Calculated properties

Formula  Functional  Remark  Reaction energy for separately adsorbed reactants and products [eV]
SiHF$_3$* → SiF$_3$* + H* on Mo(321)  r2SCAN+rVV10//rev-vdW-DF2  not checked against measurements  -2.00
Ru(C$_2$H$_5$)(CO)$_2$(ads) → Ru(C$_2$H$_5$)(CO)(ads) + CO(ads) on Ru(10-15)  r2SCAN+rVV10//rev-vdW-DF2  this method puts whole depositions too far uphill  -0.26